{"compound": "Ni3Ti2", "space_group": "C2/m", "method": "r²SCAN+rVV10", "V/N [Å^3/atom]": 12.4}
{"compound": "PdSO4", "space_group": "C2/c", "system": "P substituting for O (site 2 of 2), 1 in 32", "method": "r²SCAN", "remark": "doubtful: it includes the strain energy of another functional's geometry", "substitution energy E_sub [eV]": 3.01}